{"formula": "ZrMoSe2Te2", "sg": "Pm", "case": "isolated sheet, 1 layer thick", "xc": "DFT (r2SCAN)", "work function φ [eV]": 4.97}
{"formula": "(010) marcasite iron ditelluride surface", "case": "thickness t = 15.6 Å", "xc": "DFT-PBE", "remark": "doubtful", "work function φ [eV]": 4.73}
{"formula": "ZrN", "sg": "P63/mmc", "case": "(10-10) surface, 11.0 Å film", "xc": "DFT-PBEsol", "work function φ [eV]": 3.43, "observed": "ZrN (Fm-3m): work function 3.9 eV"}
{"formula": "YNbPd", "case": "(110)-oriented slab, approximately 9 Å thick", "xc": "vdW-DF-cx", "work function φ [eV]": 3.45}
{"formula": "(010) W2MoGeSi5 surface", "sg": "Cm", "case": "thickness t = 4.6 Å", "xc": "DFT (r2SCAN)", "work function φ [eV]": 4.64}
{"formula": "(100) IrCoGe2 surface", "sg": "P21", "case": "thickness t = 4.7 Å", "xc": "DFT-PBEsol", "work function φ [eV]": 4.64}
{"formula": "(110) Co2PtCu surface", "sg": "Pmmm", "case": "thickness t = 4.2 Å", "xc": "DFT-PBEsol", "work function φ [eV]": 5.26}
{"formula": "(100) titanium monoselenide surface", "sg": "Pnma", "case": "thickness t = 12.8 Å", "xc": "DFT (LDA)", "work function φ [eV]": 4.97}
{"formula": "(110) V2HfSi surface", "sg": "Fm-3m", "case": "thickness t = 6.5 Å", "xc": "DFT-PBEsol", "remark": "doubtful", "work function φ [eV]": 4.27}
{"formula": "(11-20) CoNi surface", "sg": "R-3m", "case": "thickness t = 3.7 Å", "xc": "DFT-PBEsol", "work function φ [eV]": 4.63}
{"formula": "(100) Fe4Co surface", "sg": "C2/m", "case": "thickness t = 6.9 Å", "xc": "DFT-PBEsol", "remark": "doubtful", "work function φ [eV]": 4.69}
{"formula": "(11-20) nickel trialuminide surface", "sg": "R-3m", "case": "thickness t = 7.0 Å", "xc": "DFT-PBEsol", "work function φ [eV]": 4.27}